{"compound": "Ag2HgGeSe4", "space_group": "#121", "method": "r2SCAN+rVV10", "formation energy [eV per atom]": -0.22}
{"compound": "Ca3Nb4O12F2", "space_group": "#166", "method": "r2SCAN meta-GGA", "formation energy [eV per atom]": -3.25}
{"compound": "CsGdBeTe3", "space_group": "#63", "method": "r2SCAN meta-GGA", "formation energy [eV per atom]": -1.23}
{"compound": "lithium lead iodide (LiPbI3)", "space_group": "#36", "method": "HSE06+D3", "formation energy [eV per atom]": -0.91}